{"compound": "trigonal Rh₃SbZn₂", "space_group": "P3̄m1", "method": "r²SCAN", "formation enthalpy [eV per atom]": -0.48}
{"compound": "Ba3In2O5F2", "space_group": "I4/mmm", "method": "r²SCAN", "mass per unit volume [g/cm^3]": 6.29, "energy above the convex hull of competing phases [meV atom⁻¹]": 10, "cohesive energy per atom [eV per atom]": 5.01}
{"compound": "monoclinic Ge₂KLuO₆", "space_group": "C2/c", "method": "Slack's formula on r2SCAN+rVV10's elastic constants", "κL (Slack, 300 K) [W/mK]": 3.9}
{"compound": "Sr3Hf2O7", "space_group": "Cmc21", "method": "r²SCAN", "modulus of elasticity in shear [GPa]": 72, "Young's modulus [GPa]": 185}